Calculated properties

When a Zn vacancy paired with a W atom occupying an In lattice site in monoclinic InGaZnO<sub>4</sub> (IGZO) (P2/m) (Ga and Zn ordered in rows, charge 0, spin 1/2, on the In site with 6 O at a mean 2.19 Å, about C1 symmetry, nucleus: O with 1 Ga at 1.92 Å, 2 In at 2.16 to 2.19 Å and 1 W at 2.60 Å, 2.6 Å from the atom with the most spin) is calculated with HSE (remark: sensitive to the k-mesh; rough, as it's sensitive to the k-mesh), the isotropic ¹⁷O hyperfine coupling a is -17.0 MHz and the axial ¹⁷O hyperfine coupling b (A∥ = a + 2b) is -1.44 MHz.